DFT results

At the PBEsol on rescaled r²SCAN geometries level, cleavage through a sheet of Pb on Si sites in the (111) plane of Si (Fd-3m) (1.95 Pb per nm² or 1 per 4 primitive cells of the plane, neutral cell, cut between atomic planes 2.36 Å apart) (remark: not checked against measurements; may depend on the slab's thickness; less certain, as the guest may lift the face's reconstruction) shows a change in relaxed cleavage energy per lead atom (energy of segregation from the crystal to the cleaved surface, negative means embrittlement) of -1.37 eV, a relative shift of the relaxed separation work from the pure-crystal value of -15.2 % and a relaxed cleavage energy (sum over both faces) of 2.41 J m⁻².